compound & space group & system & theory & remark & result \\
\hline
amorphous SiO2 with 4.1 OH per nm² & - & reaction Ru(tmm)(CO)3 → Ru(tmm)(CO)2* + CO (Ru(tmm)(CO)3 = tricarbonyl(trimethylenemethane)ruthenium) at a full inhibitor layer of 2,2,6,6-tetramethyl-3,5-heptanedione (enol) (bound by Hthd + OH* → C11H19O2* + H2O; 1.4 per nm²), 1.45 nm² cell & r2SCAN+rVV10 & not checked against measurements; one patch of a glass that a learned potential made; the reference layer relaxed to a lower form; the slab has a lower form & reaction energy from the separated reactants to the adsorbed products 1.22 eV \\
H-containing amorphous SiBCN (8 at.% H, simulated as Si$_{28}$B$_{24}$N$_{54}$C$_8$H$_{10}$) & - & reaction Si-N + NH3 → Si-NH2 + H-N of one molecule with one Si-N bond, for one 1.74 Å bond chosen as representative, with 4 N around the Si under attack and 1 B plus 2 Si around the leaving N, at 116° and 121° to the bond & transition-state theory on r2SCAN+rVV10 & not checked against measurements; the glass is a bond-switching model; other bonds change too; this glass's gap and easiest reactions may be those of defects; the attacked bond doesn't fully break; no tunnelling or back reaction & log10(k/s⁻¹) at 400 °C, with the molecule already next to the bond -0.1; log10 per-bond rate (s⁻¹, equilibrated with 1 bar of gas, 400 °C) -12.6; log10(k/s⁻¹) at 900 °C, with the molecule already next to the bond 5.6; log10 per-bond rate (s⁻¹, equilibrated with 1 bar of gas, 900 °C) -5.2 \\
Cl-covered Si(001)-2×1 & - & reaction AsH3(g) + Cl* → AsH2* + HCl(g) (exchange with a surface group; the two bonds swap partners) at a surface Si atom, 2.36 nm² cell & HSE06-D3(BJ)//r2SCAN+rVV10 & not checked against measurements & E$_a$ (from the adsorbed state) 1.02 eV; barrier height measured from the separated reactants 0.83 eV; reverse barrier height measured from the adsorbed product state 0.48 eV \\
amorphous multicomponent oxide with In, Ga and Zn cations in a mole ratio of 1:1:2 & - & In atom (bonded to 5 O; 2.65 Å from the defect) at interstitial H (charge +1; as a hydroxyl; nearest metals Zn at 2.3 Å, In at 2.6 Å, In at 2.8 Å, Ga at 2.8 Å and Zn at 3.3 Å) & HSE06 on r2SCAN geometries & such values missed their lab check, which had only other elements; a learned potential made the glass & ¹¹⁵In quadrupolar coupling constant C_Q 241 MHz \\
amorphous multicomponent oxide with In, Ga and Zn cations in a mole ratio of 2:3:1 & - & Ga atom (bonded to 5 O; 3.37 Å from the defect) at an O vacancy holding one H (charge -1; as H on metal; the missing O was bonded to 2 In and 1 Ga; nearest metals Ga at 1.8 Å, In at 2.2 Å, In at 2.2 Å, Ga at 3.4 Å and In at 3.5 Å) & r2SCAN & such values missed their lab check; a learned potential made the glass; it may ionize in a larger cell; metals trap two of the electrons, and in HSE06 such forms are almost never as stable as charge +1; includes a lasting rearrangement of the glass & ⁷¹Ga C_Q 9.2 MHz; quadrupole asymmetry parameter η 0.83 \\
amorphous-phase Ga$_2$O$_3$ & - & Ga atom (bonded to 5 O; 2.69 Å from the defect) at an O vacancy (charge +2; the missing O was bonded to 3 Ga; nearest metals Ga at 2.2 Å, Ga at 2.3 Å, Ga at 2.7 Å, Ga at 3.3 Å and Ga at 3.8 Å) & r2SCAN & not checked against measurements; a learned potential made the glass; without the cell's charged background, about 0.2 eV higher per unit of positive charge; with the core hole its sign may differ & Ga 1s XPS binding energy shift (initial-state approximation) referenced to the mean of all Ga sites in the defect-free film 0.51 eV; initial-state ΔBE(Ga 1s) vs. the same atom without the defect 0.65 eV \\
monoclinic (P21/c) Hf0.5Zr0.5O2 with Sc on 12.5% of the cation sites and Ta on 12.5% of the cation sites & - & stress-free, one quasi-random Hf12Zr12Sc4Ta4O64 cell & HSE06 & - & mean static k value at fixed strain 18.8; minimum principal value of the static relative permittivity tensor at fixed strain 15.6; intermediate principal value of the clamped static dielectric tensor 19.4; highest principal static k value at fixed strain 21.4 \\
InGaZnO$_4$ & P2/m, no. 10 & Sn–H complex (Sn$_\text{Ga}$–H$_\text{i}$), ordered cations, spin moment of 1 μB in the +1 charge state and 0 μB in the 0 charge state, with the 0 state in a metastable geometry & HSE06 + one-dimensional multiphonon theory & one charge is never the lowest (negative U); the pair isn't bound at some charges; one vibration describes it poorly; such values missed their lab check badly, and real capture can be far faster & direct non-radiative multiphonon capture cross-section for holes at 300 K, defect initially in charge state 0 9.2e-21 cm²; direct non-radiative multiphonon capture cross-section for holes at 150 K, defect initially in charge state 0 1.7e-21 cm²; direct non-radiative multiphonon capture cross-section for holes at 450 K, defect initially in charge state 0 4.5e-20 cm²; C$_p$ (300 K, direct multiphonon capture, defect charge q = 0 before capture) 7.5e-14 cm³/s; apparent activation energy E$_σ$ for hole capture at charge 0, from the cross-section near 300 K 0.09 eV \\
amorphous Si$_3$N$_4$ film surface with NH$_2$ and NH site densities of 4.3 and 4.3 nm⁻², respectively & - & reaction RuO4 → RuO4* (in which the surface's Si-N bond parts) at a full inhibitor layer of 1,2,4-triazole (bound by triazole + NH2* → C2H2N3* + NH3; 3.4 per nm²), less one molecule per cell,, 1.16 nm² periodic slab model & HSE06-D3(BJ)//r2SCAN+rVV10 & not checked against measurements; from a constrained structure, not a true saddle; its edge-sharing tetrahedra may be unusually reactive; one patch of a glass that a learned potential made; the slab has a lower form & energy of the transition state with respect to the separated reactants 2.25 eV; E$_a$ from the adsorbed state 2.87 eV; shift of the transition-state energy by the inhibitor, inhibited less uninhibited surface, each at its best site 1.69 eV \\
Al-doped monoclinic ZrO$_2$ (P21/c) with 6.25% of cation sites doped, charge-compensating O vacancies on 1.56% of O sites and uncompensated O vacancies on a further 1.56% & - & zero pressure, one Zr$_{30}$Al$_2$O$_{62}$ SQS & r2SCAN+rVV10 & - & unit-cell angle β 99.3 degrees; cell volume normalised by the number of cation sites 34.72 Å³ \\
free pair of neutral barium and tantalum atoms & - & lowest-lying state found, measured from the free-atom dissociation limit & scalar-relativistic MP2 & not checked against measurements & potential energy of interaction with the atoms 0.4 Å apart 8608.4 eV; potential energy of interaction with the atoms 0.7 Å apart 1339.9 eV; potential energy of interaction with the atoms 0.8 Å apart 794.6 eV; potential energy of interaction with the atoms 0.9 Å apart 492.6 eV; potential energy of interaction with the atoms 1 Å apart 314.5 eV; potential energy of interaction with the atoms 1.1 Å apart 203.7 eV \\
dissociative electron capture by gaseous MoF$_3$Cl$_2$ to give MoF$_3$Cl + Cl⁻ & - & - & ωB97M-V//ωB97X-D3(BJ) & not checked against measurements & 0 K thermochemical limit for the reaction -1.26 eV \\
a shorted capacitor of polar (Pca21) ZrO2 (001) between WSi2(110) electrodes & - & 8 cation planes thick, tetragonal WSi2 strained to fit the film, abrupt single-domain model, polarization counted from cubic fluorite & LDA on r2SCAN+rVV10 geometries & the same calculation in r2SCAN+rVV10 missed its lab check; the electrode is strained by up to 7.2%; includes any change in the interface's bonding & change in electron Schottky barrier height on polarization reversal (P away from minus toward the electrode) -0.62 eV \\
zincblende Ge$_{0.5}$Si$_{0.5}$ & - & Ge-site Rh & G₀W₀@r2SCAN + r2SCAN relaxation energies & less sure for a partly filled d or f shell; not converged with the cell's size; not checked against measurements & (0/1+) defect level above the top of the valence band 0.40 eV; (1-/0) defect level above the top of the valence band 0.86 eV \\
fourth transition state in the aqueous cleavage of the Si-Si bond of Si(SiH3)F2-SiH3 (a cluster model of silicon) by water (helped by ethylenediamine) & - & 3 further explicit waters, etchant at 1 mol/L, associative path; at this point: H transfer & B3LYP-D4/C-PCM & - & Si–Si_LG distance (LG: leaving group) 4.426 angstrom; absolute value of the imaginary frequency 1162 cm-1 \\
gaseous CCl2BrI & - & name: bromodichloroiodomethane & ωB97M-V//ωB97X-D3(BJ) & - & ionization energy without geometry relaxation 9.72 eV \\
gas-phase dissociative ionization e⁻ + PH2(OtBu) → PH(OtBu) + H⁺ + 2 e⁻ & - & - & PBE0-D3(BJ)//ωB97X-D3(BJ) & not checked against measurements & 0 K thermochemical limit for the reaction 16.73 eV \\
•Si≡N3 defect near the interface of Si$_3$N$_4$ on polar-face GaN & - & 5.1 Å into the amorphous Si3N4 from interface 2, the N face, (000-1), of GaN against Si3N4, total charge 0, reaction: Si• + H2 → Si-H + H & HSE06 & one path at one site in one model; not checked against measurements & energy change from the isolated neutral dangling bond and gaseous H$_2$ to the initial state 0.41 eV; saddle-point energy relative to the neutral dangling bond and H$_2$ at infinite separation 0.86 eV; FS energy referenced to the separated reactants, neutral dangling bond and gas-phase H$_2$ 0.72 eV; asymptotic reaction energy (separated reactants to separated products) 0.53 eV \\
anti-rutile Ti$_2$N & - & cell and coordinates from the r²SCAN meta-GGA & r2SCAN + Boltzmann transport with a constant mean free path & this method missed its lab check; so anisotropic that a polycrystal's value can lie far from the mean & ordinary Hall coefficient R$_0$ at 295 K in a weak field parallel to a (negative for electron-like carriers) -2.56 ×10⁻¹⁰ m³/C; ordinary Hall resistivity per unit field ρ$_H$/B at 295 K for weak B along c (negative for electron-like conduction) 12.1 ×10⁻¹⁰ m³/C; low-field ordinary Hall constant at 295 K, averaged over field directions (positive if hole-like) 2.31 ×10⁻¹⁰ m³/C \\
gaseous SiHMeCl & - & name: chlorohydrido(methyl)silicon & ωB97M-V//ωB97X-D3(BJ) & - & EA_adiab 1.71 eV \\
Al & Fm$\bar{3}$m, no. 225 & [11$\bar{2}$]-oriented open step edge on the (111) face, unreconstructed, monatomic step, from vicinal (354), terrace width 11.4 Å & RPBE on rescaled PBEsol geometries & rough, as it depends on the slab's thickness; such dipoles came out smaller than the few measured ones & step-induced dipole moment μ per edge repeat (μ > 0 lowers the work function) -0.123 D \\
amorphous multicomponent oxide with In, Ga and Zn cations in a mole ratio of 1:1:4 & - & O atom (bonded to 1 Ga and 3 Zn; 2.83 Å from the defect) at an O vacancy (charge +2; the missing O was bonded to 1 In and 3 Zn; nearest metals Zn at 1.9 Å, Zn at 2.1 Å, In at 2.2 Å, Zn at 2.5 Å and Zn at 3.6 Å) & r2SCAN & such values missed their lab check; a learned potential made the glass & ¹⁷O quadrupole coupling constant (C_Q) -3.98 MHz; quadrupole asymmetry parameter η 0.43 \\
amorphous multicomponent oxide with In, Ga and Zn cations in a mole ratio of 1:3:6 & - & In atom (neighbours O at 2.09, 2.09, 2.13, 2.23 and 2.40 Å; nearest metal Zn at 3.02 Å; 5.68 Å from the defect) at an O vacancy (charge +1; the missing O was bonded to 1 Ga and 2 Zn; nearest metals Zn at 1.8 Å, Ga at 1.8 Å, Ga at 2.8 Å, Zn at 2.9 Å and Zn at 3.4 Å) & r2SCAN & not checked against measurements; a learned potential made the glass; it may ionize in a larger cell; this method's Ga and In couplings were 30 to 70% too small in two measured radicals; the isotropic part lacks core polarization; this form is never the stable one in HSE06 & isotropic hyperfine parameter a for In-115 69.0 MHz; smallest-magnitude eigenvalue of the In-115 hyperfine matrix 68.4 MHz; principal ¹¹⁵In hyperfine coupling constant of intermediate magnitude 68.5 MHz; principal value of A(¹¹⁵In) with the largest magnitude 70.0 MHz \\
B1 MgO & - & Mg-site vanadium, charge state 0, 3 unpaired spins, defect concentration 1e20 cm⁻³ & r2SCAN + T-matrix and Boltzmann transport & this method missed its lab check; leaves out scattering by the defect's spin or reorientation & phononic thermal conductivity k$_{ph}$ at 200 K 76.2 W/m·K; phononic thermal conductivity k$_{ph}$ at 400 K 35.6 W/m·K; phononic thermal conductivity k$_{ph}$ at 600 K 22.6 W/m·K \\
monoclinic HfO$_2$ & P2$_1$/c, no. 14 & Pd hopping between interstitial positions, path: the lowest for long-range travel within one plane, charge +2 & HSE06 & not checked against measurements & minimum eigenvalue of ΔP$_{ij}$ = P$_{ij}$(saddle) − ⟨P$_{ij}$(ground state)⟩, averaged over orientations, P being the elastic dipole tensor (positive for expansion) -6.1 eV; intermediate principal value of the saddle-point elastic dipole tensor relative to the orientation-averaged ground state (positive = expansive) 10.3 eV; highest principal value of the activation elastic dipole tensor (saddle point minus orientation-averaged ground state, positive for expansion) 31.4 eV \\
Si dangling bond back-bonded to three Si atoms near the HfO$_2$/Si(001) interface & - & 0.7 Å into the Si from interface 2, the lower (001) face of Si against HfO2, total charge +1, reaction: Si-H → bare Si + H in a nearby bond & HISS + transition-state theory with a kT/h prefactor & one path at one site in one model; the atom ends bonded to another, not bare; the products have a lower arrangement; a carrier stays in the bands, so the reacting atoms have another charge; the same calculation in HSE06 missed its lab check & base-10 logarithm of the reverse rate constant (s⁻¹) including zero-point energy at 125 °C 5.4; base-10 logarithm of the reverse rate constant (s⁻¹) including zero-point energy at 400 °C 8.7 \\
borosilicate glass (4 B : 15 Si) with a single In interstitial & - & Fermi level at the middle of the band gap & HSE06 on r2SCAN geometries & not checked against measurements; the glass is a bond-switching model & energetically favoured charge state 1 e \\
amorphous In-Ga oxide (In:Ga = 1:1) & - & O atom (of those within 4 Å) whose 1s level changes most at an O vacancy (charge +2) & r2SCAN with a full core hole & such values missed their lab check; a learned potential made the glass; some sites include a lasting rearrangement of the glass & arithmetic mean of the oxygen K-edge onsets of 16 sites (defined at 0.25 Mb, 1 eV spectral broadening, energy axis calibrated with the measured ZnO peak) 531.97 eV; min E$_{onset}$ of the O K edge (16 sites, σ$_{abs}$ = 0.25 Mb, broadening 1 eV, aligned to exp. ZnO peak) 531.00 eV; O K-edge XAS leading-edge position at a cross section of 0.25 Mb, maximum over 16 absorbing sites, with 1 eV broadening and energies calibrated to the measured ZnO peak 532.62 eV; 1σ scatter of the O K-edge XAS onset over 16 sites 0.45 eV; O K-edge absorption onset averaged over the 4 sites bonded to 2 In and 1 Ga (0.25 Mb threshold, 1 eV broadening, calibrated to the measured ZnO peak) 531.67 eV; O K-edge absorption onset averaged over the 6 sites bonded to 1 In and 2 Ga (0.25 Mb threshold, 1 eV broadening, calibrated to the measured ZnO peak) 532.24 eV \\
second transition state for Si–O bond breaking in aqueous SiO$_2$ etching by H2O with the aid of H$_2$SO$_4$ (cluster model Si(OH)$_3$-OSi(OH)$_3$) & - & 3 further explicit waters, etchant at 1 mol/L, its parts already together, associative path; at this point: H transfer & B3LYP-D4/C-PCM & - & d(Si–O) for the bond to the leaving group 1.835 angstrom; absolute value of the imaginary frequency 626 cm-1 \\
Ge in place of one Ru atom 2.1 Å below the Al/Ru-terminated RuAl(110) surface & - & - & BEEF-vdW on rescaled rev-vdW-DF2 geometries & the same calculation in rev-vdW-DF2 missed its lab check on pure metals & Ge_Ru defect formation energy with chemical potentials from solid Ge and solid Ru 0.64 eV; segregation energy E$_{seg}$ with respect to the same type of site at a depth of 4.2 Å (negative if this site is favoured) -0.46 eV \\
breakup of a free Y(SH) molecule into atomic yttrium and SH⁻ on electron capture & - & - & ωB97M-V//ωB97X-D3(BJ) & not checked against measurements; an atom's spin-orbit lowering may be too small & 0 K thermochemical limit for the reaction 1.58 eV \\
gas-phase reaction Zr(MeCp)(NMe2)3 → Zr(MeCp)H(NMe2)2 + MeN=CH2 & - & - & ωB97M-V//PBE0-D3(BJ) & not checked against measurements; the saddle lies below the separated products & enthalpy of activation, ΔH‡, at T = 298 K for one step 174.4 kJ/mol; Δ‡G (one step, 298 K, 1 bar) 183 kJ/mol; Δ‡G (one step, 500 K, 1 bar) 187 kJ/mol; Δ‡G (one step, 700 K, 1 bar) 190 kJ/mol \\